{"compound": "activated complex in the gas-phase protolytic reaction between Al(C2H5)I2 and HI that yields AlI3 and C2H6", "system": "on the singlet potential energy surface", "method": "ωB97X-D3(BJ)", "forming H–C bond length [Å]": 1.71, "MBO of the forming H–C bond": 0.14}
{"compound": "transition state of the gas-phase silylation Ti(CH3)2Cp2 + SiH4 → Ti(SiH3)(CH3)Cp2 + CH4", "system": "on the singlet potential energy surface", "method": "ωB97X-D3(BJ)", "forming H–C bond length [Å]": 1.54, "MBO of the forming H–C bond": 0.23}
{"compound": "the reactant complex of the gas-phase protolysis In(CH3)2Cl + HCl → In(CH3)Cl2 + CH4", "system": "singlet", "method": "ωB97X-D3(BJ)", "H–C separation for the bond created by the reaction [Å]": 3.85, "H-C Mayer bond order (bond formed by the reaction)": 0.00}
{"compound": "the product complex of the gas-phase protolysis RhCp(CO)2 + CH3SH → Rh(CH3S)(CO)2 + CpH", "system": "singlet", "method": "ωB97X-D3(BJ)", "H–C separation for the bond created by the reaction [Å]": 1.10, "H-C Mayer bond order (bond formed by the reaction)": 0.92}
{"compound": "activated complex in the gas-phase protolytic reaction between Al(C2H5)2F and HF that yields Al(C2H5)F2 and C2H6", "system": "on the singlet potential energy surface", "method": "ωB97X-D3(BJ)", "forming H–C bond length [Å]": 1.66, "MBO of the forming H–C bond": 0.22}
{"compound": "product complex of the gas-phase protolysis Cu(P(CH3)3)Cp + CH3OH → Cu(P(CH3)3)(CH3O) + CpH", "system": "total electron spin 0", "method": "ωB97X-D3(BJ)", "H–C separation for the bond created by the reaction [Å]": 1.10, "H-C Mayer bond order (bond formed by the reaction)": 0.92}
{"compound": "the transition state of the gas-phase protolysis Ga(C2H5)3 + HBr → Ga(C2H5)2Br + C2H6", "system": "singlet path", "method": "ωB97X-D3(BJ)", "forming H–C bond length [Å]": 1.65, "MBO of the forming H–C bond": 0.19}
{"compound": "transition state of the gas-phase protolysis MoCp2Cl2 + HCl → MoCpCl3 + CpH", "system": "on the singlet potential energy surface", "method": "ωB97X-D3(BJ)", "remark": "spin-contaminated", "forming H–C bond length [Å]": 1.49, "MBO of the forming H–C bond": 0.33}
{"compound": "the transition state of the gas-phase protolysis Ru(C2H5)Cp(CO)2 + PH3 → Ru(C2H5)(PH2)(CO)2 + CpH", "system": "singlet path", "method": "ωB97X-D3(BJ)", "forming H–C bond length [Å]": 1.35, "MBO of the forming H–C bond": 0.49}
{"compound": "transition state of the gas-phase protolysis Sc(MeCp)3 + HI → Sc(MeCp)2I + MeCpH", "system": "singlet path; MeCpH: 1-methylcyclopentadiene", "method": "ωB97X-D3(BJ)", "forming H–C bond length [Å]": 1.92, "MBO of the forming H–C bond": 0.14}